RPBE on rescaled PBEsol geometries predicts that triangular Cu islands of 6 atoms on the (111) surface of Cu in Fm-3m (non-reconstructed, each a single atomic layer continuing the substrate stacking, 6×6 surface unit cell, one A-step terminated (square microfacets), one B-step terminated (triangular microfacets)) (remark: not checked against measurements; includes the corners and the periodic images) has an energy of the A-step island minus the B-step island's of 51.0 meV and an energy of the A-step island minus the B-step island's (per atomic spacing of perimeter) of 4.9 meV.